Calculated properties

G0W0 from r2SCAN run on 2H-silicon carbide, start: r²SCAN finished: lowest direct QP gap from one-shot GW starting from r2SCAN = 5.40 eV, ΔEg (direct minus fundamental, G0W0 from r²SCAN) = 1.89 eV [measured: SiC (cubic, F-43m): smallest direct gap = 6.0 eV (300 K)]
DFT-r2SCAN run on Al1 In1 O3 (space group No. 15) finished: B0 = 168 GPa
DFT-r2SCAN run on C2 V1 W3 (space group No. 7) finished: net magnetization = 0.00 μ_B/atom
DFT-PBEsol run on potassium niobate (space group No. 14) finished: G = 20 GPa, Young's modulus = 51 GPa
DFT-HSE06 run on Nd2 P1 Rb1 Te2 (space group No. 164) (remark: 4f levels left out) finished: calculated smallest valence-to-conduction band separation at the same k-point = 1.55 eV, calculated band gap including spin-orbit coupling = 0.48 eV
DFT-HSE06 run on Bi23MoSbAs7Te24 (space group Cm) finished: calculated VBM–CBM gap = 0.37 eV
r2SCAN+rVV10 run on As2 Ga12 P9 Sb1 (space group No. 8) finished: E_f = -0.44 eV/atom
DFT-r2SCAN run on Co4 Fe3 V1 (space group No. 166) finished: ρ_calc = 8.13 g/cm^3, E_coh per atom = 4.87 eV/atom, density of states at the Fermi level = 0.37 per eV per atom
DFT-r2SCAN run on Cu1 Li5 O4 (space group No. 12) finished: E_f = -1.73 eV/atom
DFT-r2SCAN run on CaRhO3 (space group Cmcm) finished: ρ_calc = 5.72 g/cm^3, energy above the convex hull of competing phases = -24 meV/atom, E_coh per atom = 5.13 eV/atom, density of states at the Fermi level = 0.29 per eV per atom
r2SCAN+rVV10 run on Cs3SiB11H2 (space group Cmcm) finished: weighted surface energy of the Wulff shape = 0.34 J m⁻², fraction of the Wulff shape covered by the predominant {hkl} family = 81 %, flatness of the equilibrium crystal shape = 8.51, elongation ratio of the Wulff shape = 1.12, ECS sphericity = 0.47
r2SCAN+U run on K2 Mo1 Na1 O5 (space group No. 57) finished: calculated VBM–CBM gap = 1.92 eV